Computed values

Calculations on an unsupported (001) nanosheet comprising 6 cationic layers of orthorhombic Pca21-HfO₂ (polar axis c, with 1 × (3 O replaced by 2 N) on each face per 26 Å² cell, faces named by its polarization as cut) with one-shot HSE06 on r²SCAN+rVV10 orbitals and geometries (remark: not checked against measurements; the film left that phase as it relaxed, and what it became depends on the search) yield an excess energy normalised to surface area, averaged over both sides, taking the crystal and free NH₃ and H₂O at 0 K as zero of 4.604 J m-2 and an energy measured from bulk monoclinic (P21/c) and reservoirs of free NH₃ and H₂O at 0 K of 1326.8 meV per cation.

Calculations on an unsupported 6-cation-layer Hf₀.₅Zr₀.₅O₂ (100) slab cleaved from the centrosymmetric orthorhombic Pbcn phase (indices for lattice parameters 4.9, 5.7 and 5.2 Å, cation planes alternately Hf and Zr, ε_biaxial = -3%, pristine surfaces) with LDA on r²SCAN+rVV10 geometries (remark: not checked against measurements; the film left that phase as it relaxed, and what it became depends on the search) yield a (E_slab − N·E_bulk)/(2A), with E_bulk at the same strain as the slab of 1.474 J m-2, an energy above the unstrained bulk P21/c phase of 619.4 meV per cation and an absolute vacuum-level difference between the two surfaces of 0.00 eV.

Calculations on an unsupported (001) nanosheet comprising 8 cationic layers of orthorhombic Pca21-ZrO₂ (polar axis ∥ c, adsorbate-free, P+ and P− faces refer to the as-cut slab) with HSE06 on r²SCAN+rVV10 geometries (remark: not checked against measurements; the film left that phase as it relaxed, and what it became depends on the search) yield a surface excess energy per unit area relative to the parent crystal, averaged over both sides of 1.333 J m-2, an energy measured from that of the bulk P21/c monoclinic structure of 340.3 meV per cation and a ΔE_vac (P+ surface minus P− surface) of -0.05 eV.